Computed values

BiSbSe3, 2D sheet, +1% equibiaxial in-plane strain
functional: HSEsol
theoretical lowest direct bandgap: 1.201 eV

Ga2AlAs3 (space group I-4m2), +2% uniaxial strain along [110]
functional: HSE06@PBE
theoretical lowest direct bandgap: 1.197 eV

ordered GaSe0.75S0.25 (space group P3m1)
functional: HSE06 hybrid DFT
theoretical lowest direct bandgap: 1.839 eV

ordered Hf0.5Ti0.5O2 (space group Pmmn), at p = 5 GPa
functional: DFT (PBE)
theoretical lowest direct bandgap: 2.263 eV

ordered Ge0.5Si0.5C (space group R3m)
functional: PBE0@PBE
theoretical lowest direct bandgap: 4.315 eV

ordered Sn1.5Ge0.5SiN4 (space group Pm), uniaxial strain ∥ [010]: -1.5%
functional: HSE06@PBE
theoretical lowest direct bandgap: 2.285 eV

PbSnI4, 2D sheet
functional: HSE06@PBE
theoretical lowest direct bandgap: 3.176 eV

ordered Ge0.25Si0.75 (space group R3m)
functional: WC
theoretical lowest direct bandgap: 1.072 eV

YSc2InN4 (space group I-4m2)
functional: HSEsol
theoretical lowest direct bandgap: 1.774 eV

ordered Hf0.5Zr0.5SSe (space group Cm), +2.25% uniaxial deformation along [001], cell otherwise fixed
functional: GW (G0W0 from PBE)
theoretical lowest direct bandgap: 1.266 eV

AsPN2Cl4 (space group Cm)
functional: HSE06 hybrid DFT
theoretical lowest direct bandgap: 4.207 eV

ordered Cd0.5Zn0.5S (space group Ima2), (100) plane strained biaxially by -1.5%
functional: HSE06@PBE
theoretical lowest direct bandgap: 2.413 eV